First-principles data

With r²SCAN+rVV10, we obtain for a LaVO4(011)/AgAlS2(101) stack a work of separation of 0.83 J/m², a shortest distance across of 1.82 Å and an interface dipole of -1.66 eV.
With r²SCAN+rVV10, we obtain for Fm-3m Mg2Si(111) on Fm-3m SrCl2(111) a work of separation of 0.28 J/m², a shortest distance across of 2.73 Å and an interface dipole of 0.53 eV.